First-principles data

[revPBE] In₂SSe₂ (space group P6̄m2) (remark: doubtful): average DOS within approximately ±0.2 eV of the Fermi level = 0.082 states/eV per atom
[DFT (LDA)] GaSbBr (space group P3̄m1), at the lattice parameters of GaSbI: calculated bandgap = 0.00 eV
[DFT-PBEsol] V₄C₃N (space group Pm3̄m): V/N = 8.7 A^3/atom
[MACE-MPA-0 (machine-learned potential)] Mg₂HgIn₂Pb (space group Pm): V/N = 25.4 A^3/atom